HSE predicts that an O vacancy near the interface of orthorhombic Hf0.5Zr0.5O2(100) on amorphous Al2O3 (0.0 Å into the amorphous Al2O3 from interface 1, at a site bonded to 2 Al + 1 Hf + 1 Zr) (remark: one site in one model; this method missed its lab check) has an effective correlation energy U_eff at charge state 0 of 0.80 eV and an effective correlation energy U_eff at charge state -1 of 0.44 eV. r²SCAN gives interstitial H near the interface of SiO₂ on the polar faces of GaN (in GaN, 5.0 Å from the Ga-face GaN(0001)/SiO₂ interface (no. 1), bonded to 1 N for q = +1 and 3 Ga for q = -1) (remark: one site in one model; the same calculation in HSE06 missed its lab check) an effective correlation energy U_eff at charge state 0 of -1.73 eV. HSE gives a Ge vacancy near the SiO₂/Si₀.₇₅Ge₀.₂₅(001) interface (Si₀.₇₅Ge₀.₂₅ strained to Si) (at a depth of 6.3 Å in the Si₀.₇₅Ge₀.₂₅ from interface 1, with 1 Ge + 3 Si as nearest neighbors) (remark: one site in one model; a nearby site is lower; a lower state of another sort isn't counted; not converged with the cell's size; this method missed its lab check) an effective correlation energy U_eff at charge state -1 of 0.38 eV. TASK predicts that a Si dangling bond (backed by two Si and one O) near the interface of HfO2 on Si(001) (0.6 Å into the Si from interface 2, the lower (001) face of Si against HfO2) (remark: one site in one model; the same calculation in HSE06 failed its lab check) has an effective correlation energy U_eff at charge state 0 of 0.96 eV. HISS gives H_i near the Al₂O₃/GaN(0001) interface (depth 0.6 Å in amorphous Al₂O₃ from interface 1 (Ga-polar (0001) GaN/a-Al₂O₃), q = +1: bonded to 1 O, q = -1: bonded to 1 Al) (remark: one site in one model; its depth differs with its charge; the same calculation in HSE06 missed its lab check) an effective correlation energy U_eff at charge state 0 of -4.01 eV. r²SCAN gives H_i near the a-Al₂O₃/a-InGaZnO₄ interface (2.1 Å deep in the amorphous InGaZnO₄ measured from interface #1, number of bonds: 1 to O for charge +1 e, 1 to Zn for charge -1 e) (remark: one site in one model; the same calculation in HSE06 missed its lab check) an effective correlation energy U_eff at charge state 0 of -4.06 eV. HSE06 (relaxed in HSE06) gives O-site N in amorphous Ga-Zn mixed oxide ([Ga]:[Zn] = 5:1) (on a threefold-coordinated O site with Ga neighbors at 1.84, 1.92 and 1.96 Å in the pristine host) (remark: a learned potential made the glass; not checked against measurements, and a related check on crystals missed; one site in one model) an effective Hubbard correlation energy U of the defect of 0.55 eV. HISS predicts that substitutional N at the O site in a-InGaZnO with In:Ga:Zn = 3:2:1 (on a fourfold-coordinated O site with Ga (1.85, 1.97 Å) and In (2.25, 2.63 Å) neighbors in the defect-free host) (remark: a learned potential made the glass; not checked against measurements, and a related check on crystals missed; a single hole may be bound too weakly; one site in one model; includes a lasting rearrangement of the glass) has an effective Hubbard correlation energy U of the defect of 0.35 eV. HSE06 (relaxed in HSE06) gives O_i in a-In-Ga-Zn-O (In:Ga:Zn = 1:2:1) (avg. over sites) (remark: a learned potential made the glass; not checked against measurements, and a related check on crystals missed) an effective Hubbard correlation energy U of the defect of -0.97 eV. HSE gives N on O's site in amorphous InGaZnO4 (mean over 3 sites with 1 In + 2 Ga + 1 Zn around the replaced O) (remark: a learned potential made the glass; not checked against measurements, and a related check on crystals missed; a single hole may be bound too weakly) an effective Hubbard correlation energy U of the defect of -0.35 eV. HISS predicts that Si on C's site near the interface of SiO2 on the polar faces of 4H-SiC (3.0 Å into the 4H-SiC from interface 2, the C face, (000-1), of 4H-SiC against SiO2, at a site bonded to 4 Si) (remark: one site in one model; the same calculation in HSE06 missed its lab check) has an effective correlation energy U_eff at charge state 0 of 3.47 eV and an effective correlation energy U_eff at charge state -1 of -0.51 eV. HSE06 (relaxed in HSE06) gives O interstitial in an amorphous In-Zn mixed oxide (In:Zn = 2:1 by moles of metal) (at a site where it rests at charge 0 as a peroxide ion, with O bonded to Zn at 2.03 Å, In at 2.18 Å, Zn at 2.44 Å, and O bonded to Zn at 2.09 Å, In at 2.28 Å, In at 2.56 Å) (remark: a learned potential made the glass; not checked against measurements, and a related check on crystals missed; one site in one model) an effective Hubbard correlation energy U of the defect of -0.85 eV. HISS predicts that a Mo vacancy near the interface of h-BN on monolayer MoS2 (3.1 Å into the monolayer MoS2 from interface 2, at a site bonded to 6 S) (remark: one site in one model; the carrier is trapped on other atoms nearby; not converged with the cell's size; a broken-symmetry spin state; the same calculation in HSE06 missed its lab check) has an effective correlation energy U_eff at charge state +1 of 0.42 eV, an effective correlation energy U_eff at charge state 0 of 0.93 eV, an effective correlation energy U_eff at charge state -1 of 0.78 eV and an effective correlation energy U_eff at charge state -2 of 0.78 eV. HSE06 (relaxed in HSE06) gives interstitial O in amorphous In-Ga oxide (In:Ga = 1:1) (at a site where it rests at charge 0 as a peroxide ion, with O bonded to Ga at 1.92 Å, Ga at 2.08 Å, In at 2.56 Å, and O bonded to Ga at 2.07 Å, In at 2.12 Å) (remark: a learned potential made the glass; not checked against measurements, and a related check on crystals missed; one site in one model) an effective Hubbard correlation energy U of the defect of -0.30 eV. HISS predicts that near-interface V_O, monoclinic HfO₂(001) on amorphous SiO₂ (a-SiO₂ side, 6.2 Å from interface 1, site with 2 Si nearest neighbors) (remark: one site in one model; includes a wider rearrangement of the stack; not converged with the cell's size; the same calculation in HSE06 missed its lab check) has an effective correlation energy U_eff at charge state +1 of -5.27 eV. HISS gives the •Ga≡N3 defect near the interface of Si₃N₄ on polar-face GaN (depth 0.6 Å in the GaN, Ga-polar (0001) face against Si₃N₄, interface 1) (remark: one site in one model; the same calculation in HSE06 failed its lab check on Si and SiC) an effective correlation energy U_eff at charge state 0 of 0.65 eV. TASK gives an O vacancy near the interface of amorphous ZrO2 on amorphous Al2O3 (5.2 Å into the amorphous Al2O3 from interface 2, at a site bonded to 3 Al) (remark: one site in one model; a lower structure may be missing; the same calculation in HSE06 missed its lab check) an effective correlation energy U_eff at charge state +1 of -1.11 eV. HISS gives V_O near the a-SiO₂/a-InGaZnO₄ interface (a-SiO₂ side, 4.3 Å from interface 2, site with 2 Si nearest neighbors) (remark: one site in one model; includes a wider rearrangement of the stack; not converged with the cell's size; the same calculation in HSE06 missed its lab check) an effective correlation energy U_eff at charge state +1 of -3.60 eV. r²SCAN predicts that an O₂ molecule at an interstitial site in amorphous InGaZnO with an In:Ga:Zn ratio of 2:1:3 (next to a void, where at charge 0 it settles as molecular O₂ in the triplet state, one O lacking metal bonds and the other forming a 2.19 Å bond to Zn) (remark: a learned potential made the glass; not checked against measurements, and a related check on crystals missed; one site in one model) has an effective Hubbard correlation energy U of the defect of 0.34 eV. r²SCAN predicts that O_i in a-In-Ga-Zn-O (In:Ga:Zn = 10:1:1) (O_a–O_b peroxo species when q = 0, r(O_a–In) = 2.29, 2.37 Å, r(O_b–Zn) = 2.07 Å, r(O_b–In) = 2.18, 2.30 Å) (remark: a learned potential made the glass; not checked against measurements, and a related check on crystals missed; a single hole may be bound too weakly; one site in one model) has an effective Hubbard correlation energy U of the defect of 0.22 eV. HISS gives O_i in a-In-Ga-Zn-O (In:Ga:Zn = 5:1:6) (at a site where it rests at charge 0 as a peroxide ion, with O bonded to Zn at 1.97 Å, Zn at 1.99 Å, and O bonded to In at 2.15 Å, In at 2.24 Å) (remark: a learned potential made the glass; not checked against measurements, and a related check on crystals missed; a single hole may be bound too weakly; one site in one model) an effective Hubbard correlation energy U of the defect of -1.22 eV. HISS predicts that (O₂)_i in a-GaZnO (Ga:Zn = 1:1) (adjacent to a void, where the 0 charge state is a spin-triplet O₂ molecule with one O coordinated to Zn at 2.46 Å and the other to no cation) (remark: a learned potential made the glass; not checked against measurements, and a related check on crystals missed; one site in one model) has an effective Hubbard correlation energy U of the defect of -0.15 eV. HSE predicts that a near-interface Si dangling bond with two Si neighbours and one O neighbour in La:HfO₂/SiO₂/Si(001) (depth 0.5 Å in the Si, upper (001) face against SiO₂, interface 1) (remark: one site in one model; this method failed its lab check) has an effective correlation energy U_eff at charge state 0 of 0.90 eV. DD-PBE0 predicts that self-trapped holes (peroxide, charge state +2) in amorphous In-Ga-O (In:Ga = 3:1) (on atoms within a few Å of an O site at the VBM, initial O–In bond lengths 2.01, 2.09 and 2.11 Å) (remark: a learned potential made the glass; not checked against measurements, and a related check on crystals missed; a single hole may be bound too weakly; one site in one model) has an effective Hubbard correlation energy U of the defect of -0.75 eV.